DFT results

compound & space group & system & theory & remark & result \\
\hline
methylated a-SiO2 slab modeling SiOCH, bearing 2.8 Si-CH3 groups and 1.4 OH groups per nm² & - & reaction APTES → C9H22NO3Si* + H* (by N-H scission, opening one of the surface's Si-O bonds; APTES = (3-aminopropyl)triethoxysilane), A = 1.45 nm², P = 10 Pa & transition-state theory on optB88-vdW//r2SCAN+rVV10 & r2SCAN+rVV10 missed its lab check on sticking probabilities; one patch of a glass that a learned potential made; the product can fall back, so it assumes a further step that takes 1 s; the slab may have a lower form; with estimated vibrations & log₁₀ of the net reaction rate per surface site (s⁻¹) at 150 °C, side reactions ignored -8.0; log₁₀ of the net reaction rate per surface site (s⁻¹) at 250 °C, side reactions ignored -8.8; log₁₀ of the net reaction rate per surface site (s⁻¹) at 350 °C, side reactions ignored -10.4; log₁₀ of the net reaction rate per surface site (s⁻¹) at 450 °C, side reactions ignored -11.6 \\
Ru(10-11) with adsorbed cyclo-C(CHC)CHCHCHCHCH & - & - & rev-vdW-DF2 & - & net charge of the adsorbed species by Bader analysis -0.95 e; work function shift on adsorption at 1 adsorbate per 0.93 nm² -0.97 eV; maximum harmonic vibrational wavenumber of the adsorbate 3076 1/cm \\
SiO2 on diamond(111) & - & O atom (bonded to 2 Si at 1.61 to 1.62 Å with an angle of 136°; 5.2 Å into the amorphous SiO2 from the interface) in a stack & r2SCAN ΔSCF on HSE06 geometries & atoms' shifts narrowly missed their lab check; one small model of the interface & O 1s CLS vs. mean BE inside a-SiO2 -0.12 eV \\
OH-terminated amorphous Al2O3 (7.2 OH nm⁻²) & - & reaction O-[C5H15N2Si]* + MoO2Cl2 → O-MoO2Cl* + [C5H15N2Si]Cl at a full inhibitor layer of tris(dimethylamino)(methyl)silane (bound by SiMe(NMe2)3 + H* → SiC5H15N2* + C2H7N; 1.8 per nm²), less one molecule per cell,, A = 1.11 nm², P = 10 Pa & transition-state theory on optB88-vdW//r2SCAN+rVV10 & not checked against measurements; an unconfirmed saddle; one patch of a glass that a learned potential made; the slab has a lower form; with estimated vibrations & log10 of the forward rate constant from the adsorbed state (s⁻¹) at 400 °C 4.6 \\
SiH2Cl2* → SiH2Cl* + Cl* step on the Si-terminated IrSi(011) slab (axes b < a < c) & - & - & optB88-vdW//rev-vdW-DF2 & the same calculation in rev-vdW-DF2 missed its lab check; no saddle was found on the path; further bonds break past the saddle & activation energy along the proposed path, from the adsorbed reactant 0.01 eV; E_max of the proposed path vs. gas-phase reactant -0.48 eV \\
aqueous cleavage of the Si-O bond of Si(CH3)3-OSi(OH)3 (a cluster model of a silylated oxide or low-k film) by HF with H3PO4 & - & 3 additional explicit water molecules, 1 M preassociated etchant, direct pathway without adduct formation & LC-ωPBE-D3(BJ)/SMD//B3LYP-D4 & this method missed its lab check & maximum Gibbs energy rise from the reactants or any minimum to a later transition state at 25 °C 92.7 kJ/mol; log10 of the Eyring rate constant per bond (s⁻¹) at 25 °C and 1 M preassociated etchant -3.5 \\
B2H6 on fluorinated β-Ga2O3(010) (2.9 terminal F and 8.7 bridging F per nm²) & - & adsorbed without dissociation, 0.73/nm² & r2SCAN+rVV10 & the surface is metastable, as it has a lower form & adsorption-induced deformation energy of the surface 0.15 eV; distortion energy of the adsorbate, E_dist,ads 0.05 eV; interaction energy of the strained adsorbate and surface in the distortion/interaction analysis -0.87 eV; dispersion component of the adsorption energy from the nonlocal correlation functional -0.23 eV \\
RuAl & Pm-3m, no. 221 & randomly distributed substitutional Cu on Ru sites, c = 6.1/100 per lattice site, or 12% relative to Ru sites only, static ions, directional average & PBEsol + Kubo-Greenwood & not checked against measurements & residual resistivity ρ0 26.8 μΩ·cm; specific residual resistivity of the defects ρ0/c 4.4 μΩ cm per % of sites \\
TaC(100)-supported Ag_5 cluster (bare support) & - & putative global minimum, unreacted with the surface & r2SCAN+rVV10 & this method missed its lab check & −E_form per atom of the adsorbed cluster, relative to isolated adatoms (positive = stable) 0.64 eV; energy cost of splitting off one atom as an isolated adatom 0.76 eV; ΔE per atom relative to bulk metal 0.71 eV; per-atom atomisation energy of the adsorbed cluster into gas-phase atoms, leaving the clean slab 2.46 eV; energy to split into supported clusters of 3 and 2 atoms 1.37 eV \\
H3O⁺-assisted cleavage of the Si–O bond by H3PO4 in water for the Si(OH)3-OSi(OH)3 cluster model of SiO2 & - & microsolvated by 3 additional H2O, c(preassociated etchant) = 1 mol/L, associative path & PBE0-D3(BJ)/SMD//B3LYP-D4 & this method missed its lab check; the change with temperature is unreliable & log10 of the Eyring rate constant per bond (s⁻¹) at 80 °C and 1 M preassociated etchant 2.7; log10 of the Eyring rate constant per bond (s⁻¹) at 160 °C and 1 M preassociated etchant 2.4 \\
pristine (-111) facet of m-HfO2 & - & C atom (bonded to 3 H and N; C-N 1.48 Å) of intact adsorbed SiMe3(NMe2), adsorbate coverage of 0.76 per nm² & HSE06 ΔSCF on r2SCAN+rVV10 geometries & not checked against measurements & ΔEB(C 1s) relative to C bound to one N and 3 H in gaseous (CH3)3SiN(CH3)2 -0.11 eV \\
amorphous Al2O3 on monolayer WSe2 & - & O atom (bonded to 3 Al at 1.76 to 1.87 Å; 1.2 Å into the amorphous Al2O3 from the interface) in a stack & PBEsol ΔSCF on HSE06+D3(BJ) geometries & atoms' shifts narrowly missed their lab check; one small model of the interface & O 1s CLS vs. mean BE inside a-Al2O3 0.05 eV; initial-state component of the oxygen 1s chemical shift from the mean peak position inside the amorphous Al2O3 0.42 eV; ΔBE(O 1s) from final-state screening (vs. a-Al2O3 interior average) -0.37 eV \\
gaseous HfCl2⁻ & - & doublet, anion of: hafnium dichloride & ωB97X-D3(BJ) & - & Hirshfeld charge on Hf -0.25 e; Hirshfeld atomic charge of each Cl -0.38 e; Hirshfeld atomic spin population of hafnium 0.98; Hirshfeld atomic spin population of each Cl 0.01 \\
MoCl5* + Si* → MoCl4* + SiCl* on Mo(321) & - & - & RPBE//rev-vdW-DF2 & the barrier may be far too high, as the path may not begin at the reactant's lowest pose; only an estimate, as no saddle converged & Ea relative to separately adsorbed reactants 2.07 eV \\
gaseous i-C3F7CN⁺ & - & doublet, much stretched, cation of: heptafluoroisobutyronitrile & ωB97X-D3(BJ) & DFT may falsely share the charge between the ion's pieces & max. Hirshfeld spin on any one F atom 0.11; lowest Hirshfeld spin population on a single C atom -0.02; max. Hirshfeld spin on any one C atom 0.29; Hirshfeld atomic spin population of nitrogen 0.22 \\
amorphous Si3N4 with areal densities of 4.3 × 10¹⁴ NH2/cm² and 4.3 × 10¹⁴ NH/cm² & - & surface N atom (bonded to 2 H, and to C of the adsorbate; 0.9 Å above the adsorbate-free surface's top heavy atom) beside reacted CO2 (turned into CH2NO2 (with NH2 from the slab, on Si)), adsorbate coverage of 0.86 per nm² & r2SCAN ΔSCF on r2SCAN+rVV10 geometries & its lab check passed, but had no case like this; one small patch, and a learned potential made the glass; the surface is metastable, as it has a lower form; other products may be lower & EB(N 1s) (adsorbate-free surface E_vac = 0, calibrated to one experimental line) 405.00 eV; N 1s BE shift from the substrate signal 3.98 eV; N 1s BE shift from the substrate line (initial-state part only) 2.59 eV; final-state component of the N 1s CLS (referenced to the substrate line) 1.39 eV \\